{"compound": "InNi2O6Sb", "space_group": "R3, #146", "system": "temperature: 300", "method": "r2SCAN+rVV10", "τ_4ph⁻¹/τ_tot⁻¹ for heat-carrying modes (r2SCAN-BTE, T = 300 K) [%]": 3.0, "r2SCAN BTE mean free path Λ50 at 50% thermal conductivity accumulation at 300 K [nm]": 106.0}
{"compound": "K2NiF4-type MnO4Sr2", "system": "temperature: 300", "method": "r2SCAN", "τ_4ph⁻¹/τ_tot⁻¹ for heat-carrying modes (r2SCAN-BTE, T = 300 K) [%]": 5.6, "r2SCAN BTE mean free path Λ50 at 50% thermal conductivity accumulation at 300 K [nm]": 47.9}